DFT results

Ti3WCo2 (space group P4/mmm) | r2SCAN meta-GGA | number of electrons in occupied 3d states per Ti atom 2.9 | occupied Ti 3d band center relative to the Fermi level -2.01 eV | number of electrons in occupied 5d states per W atom 5.2 | occupied W 5d band center relative to the Fermi level -2.01 eV | number of electrons in occupied 3d states per Co atom 7.8 | occupied Co 3d band center relative to the Fermi level -2.42 eV
Rb4CePa3S12 (space group Im-3m) | r2SCAN+rVV10 | number of electrons in occupied 4p states per Rb atom 6.0 | occupied Rb 4p band center relative to the Fermi level -9.98 eV | number of electrons in occupied 5d states per Ce atom 2.2 | number of electrons in occupied 4f states per Ce atom 1.0 | occupied Ce 4f band center relative to the Fermi level -1.03 eV | number of electrons in occupied 6d states per Pa atom 2.8
Ti2TaZn3 (space group P4/mmm) | r2SCAN meta-GGA | number of electrons in occupied 3d states per Ti atom 3.2 | occupied Ti 3d band center relative to the Fermi level -1.49 eV | number of electrons in occupied 5d states per Ta atom 4.5 | occupied Ta 5d band center relative to the Fermi level -2.10 eV | number of electrons in occupied 3d states per Zn atom 9.9 | occupied Zn 3d band center relative to the Fermi level -7.29 eV
ScCo2Sn (space group P63/mmc) | r2SCAN meta-GGA | number of electrons in occupied 3d states per Sc atom 2.0 | occupied Sc 3d band center relative to the Fermi level -2.07 eV | number of electrons in occupied 3d states per Co atom 7.9 | occupied Co 3d band center relative to the Fermi level -2.02 eV | number of electrons in occupied 5s states per Sn atom 1.4 | occupied Sn 5s band center relative to the Fermi level -8.39 eV
Ba6AgAu3 (space group P21/m) | r2SCAN meta-GGA | number of electrons in occupied 5p states per Ba atom 6.0 | occupied Ba 5p band center relative to the Fermi level -14.53 eV | number of electrons in occupied 4d states per Ag atom 9.9 | occupied Ag 4d band center relative to the Fermi level -4.80 eV | number of electrons in occupied 5d states per Au atom 9.8 | occupied Au 5d band center relative to the Fermi level -4.82 eV
Co2Rh5Ir3 (space group C2/m) | r2SCAN meta-GGA | number of electrons in occupied 3d states per Co atom 7.6 | occupied Co 3d band center relative to the Fermi level -2.72 eV | number of electrons in occupied 4d states per Rh atom 8.2 | occupied Rh 4d band center relative to the Fermi level -3.14 eV | number of electrons in occupied 5d states per Ir atom 7.8 | occupied Ir 5d band center relative to the Fermi level -3.75 eV
PtV3O9 (space group C2/c) | r2SCAN meta-GGA | number of electrons in occupied 5d states per Pt atom 7.6 | occupied Pt 5d band center relative to the Fermi level -4.94 eV | number of electrons in occupied 3d states per V atom 3.0 | occupied V 3d band center relative to the Fermi level -5.48 eV | number of electrons in occupied 2p states per O atom 4.8 | occupied O 2p band center relative to the Fermi level -4.93 eV
CaPd2Bi2 (space group P21/m) | r2SCAN meta-GGA | number of electrons in occupied 4d states per Pd atom 9.4 | occupied Pd 4d band center relative to the Fermi level -3.10 eV | number of electrons in occupied 6s states per Bi atom 1.8 | occupied Bi 6s band center relative to the Fermi level -11.18 eV | number of electrons in occupied 6p states per Bi atom 3.5 | occupied Bi 6p band center relative to the Fermi level -3.04 eV
Fe3CoAs4 (space group Pm) | r2SCAN meta-GGA | number of electrons in occupied 4p states per As atom 3.6 | occupied As 4p band center relative to the Fermi level -4.52 eV
Y4NiPd3 (space group Pm) | r2SCAN meta-GGA | number of electrons in occupied 4d states per Y atom 2.0 | occupied Y 4d band center relative to the Fermi level -2.14 eV | number of electrons in occupied 3d states per Ni atom 8.9 | occupied Ni 3d band center relative to the Fermi level -1.60 eV | number of electrons in occupied 4d states per Pd atom 9.3 | occupied Pd 4d band center relative to the Fermi level -3.51 eV
CaYFe2O6 (space group Pmn21) | r2SCAN+U | number of electrons in occupied 4d states per Y atom 1.2 | centroid of the occupied Y 4d PDOS (E_VBM = 0) -3.26 eV | number of electrons in occupied 3d states per Fe atom 5.6 | centroid of the occupied Fe 3d PDOS (E_VBM = 0) -5.78 eV | number of electrons in occupied 2p states per O atom 5.1 | centroid of the occupied O 2p PDOS (E_VBM = 0) -2.73 eV
Mg5Au2Ge (space group Pbam) | r2SCAN meta-GGA | number of electrons in occupied 5d states per Au atom 9.8 | occupied Au 5d band center relative to the Fermi level -5.04 eV | number of electrons in occupied 4s states per Ge atom 1.8 | occupied Ge 4s band center relative to the Fermi level -8.58 eV | number of electrons in occupied 4p states per Ge atom 4.3 | occupied Ge 4p band center relative to the Fermi level -2.52 eV
Y4PtAsTe2 (space group P2/m) | r2SCAN+rVV10 | number of electrons in occupied 4d states per Y atom 2.0 | number of electrons in occupied 5d states per Pt atom 9.0 | occupied Pt 5d band center relative to the Fermi level -3.65 eV | number of electrons in occupied 4s states per As atom 1.5 | occupied As 4s band center relative to the Fermi level -11.08 eV | number of electrons in occupied 4p states per As atom 4.0
K2BaHgBi2 (space group Pmc21) | r2SCAN+rVV10 | number of electrons in occupied 6s states per Bi atom 1.8 | occupied Bi 6s band center relative to the Fermi level -10.21 eV | number of electrons in occupied 6p states per Bi atom 4.6 | occupied Bi 6p band center relative to the Fermi level -1.29 eV
Mg2CoO4 (space group Fd-3m) | r2SCAN+U | number of electrons in occupied 3d states per Co atom 6.6 | centroid of the occupied Co 3d PDOS (E_VBM = 0) -5.17 eV | number of electrons in occupied 2p states per O atom 5.2 | centroid of the occupied O 2p PDOS (E_VBM = 0) -2.09 eV
CuIr2O6 (space group P321) | r2SCAN+U | number of electrons in occupied 3d states per Cu atom 9.1 | occupied Cu 3d band center relative to the Fermi level -4.67 eV | number of electrons in occupied 5d states per Ir atom 6.5 | occupied Ir 5d band center relative to the Fermi level -4.16 eV | number of electrons in occupied 2p states per O atom 4.9 | occupied O 2p band center relative to the Fermi level -4.70 eV
BiMoO4Cl (space group C2/m) | r2SCAN meta-GGA | number of electrons in occupied 6s states per Bi atom 1.8 | centroid of the occupied Bi 6s PDOS (E_VBM = 0) -7.78 eV | number of electrons in occupied 6p states per Bi atom 1.2 | centroid of the occupied Bi 6p PDOS (E_VBM = 0) -3.62 eV | number of electrons in occupied 4d states per Mo atom 3.4 | centroid of the occupied Mo 4d PDOS (E_VBM = 0) -3.96 eV
Ca5Sn3Br (space group C2/m) | r2SCAN meta-GGA | number of electrons in occupied 5s states per Sn atom 1.7 | centroid of the occupied Sn 5s PDOS (E_VBM = 0) -6.90 eV | number of electrons in occupied 5p states per Sn atom 4.0 | centroid of the occupied Sn 5p PDOS (E_VBM = 0) -1.46 eV | number of electrons in occupied 4p states per Br atom 5.7 | centroid of the occupied Br 4p PDOS (E_VBM = 0) -5.87 eV
Sr6IrAu2 (space group Pnnm) | r2SCAN meta-GGA | number of electrons in occupied 5d states per Ir atom 9.0 | occupied Ir 5d band center relative to the Fermi level -1.64 eV | number of electrons in occupied 5d states per Au atom 9.9 | occupied Au 5d band center relative to the Fermi level -4.74 eV
Dy7Ir2Te2 (space group Imm2) | r2SCAN meta-GGA | number of electrons in occupied 5d states per Dy atom 2.1 | occupied Dy 5d band center relative to the Fermi level -2.11 eV | number of electrons in occupied 5d states per Ir atom 8.0 | occupied Ir 5d band center relative to the Fermi level -2.74 eV | number of electrons in occupied 5s states per Te atom 1.6 | occupied Te 5s band center relative to the Fermi level -12.29 eV
Ac2Be2SiO7 (space group P-421m) | r2SCAN meta-GGA | number of electrons in occupied 2p states per O atom 4.9 | centroid of the occupied O 2p PDOS (E_VBM = 0) -2.49 eV
Zr12In3Bi (space group Pmmm) | r2SCAN meta-GGA | number of electrons in occupied 4d states per Zr atom 3.1 | occupied Zr 4d band center relative to the Fermi level -1.42 eV | number of electrons in occupied 5s states per In atom 1.1 | occupied In 5s band center relative to the Fermi level -6.25 eV | number of electrons in occupied 5p states per In atom 2.6 | occupied In 5p band center relative to the Fermi level -2.23 eV
Ag2GeTe4 (space group I-42m) | r2SCAN+rVV10 | number of electrons in occupied 4d states per Ag atom 9.8 | occupied Ag 4d band center relative to the Fermi level -4.45 eV | number of electrons in occupied 4s states per Ge atom 1.4 | occupied Ge 4s band center relative to the Fermi level -9.46 eV | number of electrons in occupied 4p states per Ge atom 2.5 | number of electrons in occupied 5s states per Te atom 1.8
LaRhPd2Ga4 (space group R-3m) | r2SCAN meta-GGA | number of electrons in occupied 5d states per La atom 2.1 | occupied La 5d band center relative to the Fermi level -2.07 eV | number of electrons in occupied 4f states per La atom 0.2 | occupied La 4f band center relative to the Fermi level -1.19 eV | number of electrons in occupied 4d states per Rh atom 8.4 | occupied Rh 4d band center relative to the Fermi level -2.87 eV
Cs3BaGe2Br9 (space group P-3m1) | r2SCAN+rVV10 | number of electrons in occupied 5p states per Cs atom 6.0 | centroid of the occupied Cs 5p PDOS (E_VBM = 0) -8.20 eV | number of electrons in occupied 5p states per Ba atom 6.0 | centroid of the occupied Ba 5p PDOS (E_VBM = 0) -12.53 eV | number of electrons in occupied 4s states per Ge atom 1.9 | centroid of the occupied Ge 4s PDOS (E_VBM = 0) -6.54 eV
Fe3Al9Si (space group P63/mmc) | r2SCAN meta-GGA | number of electrons in occupied 3d states per Fe atom 7.1 | occupied Fe 3d band center relative to the Fermi level -2.22 eV | number of electrons in occupied 3p states per Al atom 2.2 | occupied Al 3p band center relative to the Fermi level -4.59 eV | number of electrons in occupied 3p states per Si atom 3.0 | occupied Si 3p band center relative to the Fermi level -5.07 eV
CaRuRh2Ga4 (space group R-3m) | r2SCAN meta-GGA | number of electrons in occupied 4p states per Ga atom 2.1 | occupied Ga 4p band center relative to the Fermi level -3.31 eV
CaAs2S4 (space group P1) | r2SCAN+rVV10 | number of electrons in occupied 4s states per As atom 1.8 | centroid of the occupied As 4s PDOS (E_VBM = 0) -10.34 eV | number of electrons in occupied 4p states per As atom 2.8 | number of electrons in occupied 3p states per S atom 4.7 | centroid of the occupied S 3p PDOS (E_VBM = 0) -2.50 eV
CrMnNi4Sn2 (space group R-3m) | r2SCAN meta-GGA | number of electrons in occupied 5s states per Sn atom 1.4 | occupied Sn 5s band center relative to the Fermi level -8.84 eV | number of electrons in occupied 5p states per Sn atom 3.3 | occupied Sn 5p band center relative to the Fermi level -4.29 eV
AgMgSn2Te4 (space group P2/m) | r2SCAN+rVV10 | number of electrons in occupied 4d states per Ag atom 9.9 | occupied Ag 4d band center relative to the Fermi level -4.33 eV | number of electrons in occupied 5s states per Sn atom 1.8 | occupied Sn 5s band center relative to the Fermi level -6.38 eV | number of electrons in occupied 5p states per Sn atom 2.0 | number of electrons in occupied 5s states per Te atom 1.8
CeTcMnSi2 (space group I-4m2) | r2SCAN meta-GGA | number of electrons in occupied 3d states per Mn atom 5.7 | occupied Mn 3d band center relative to the Fermi level -2.59 eV | number of electrons in occupied 3p states per Si atom 2.9 | occupied Si 3p band center relative to the Fermi level -3.07 eV
FeC6N6H4 (space group P21/c) | r2SCAN+rVV10 | number of electrons in occupied 1s states per H atom 0.5 | centroid of the occupied H 1s PDOS (E_VBM = 0) -10.16 eV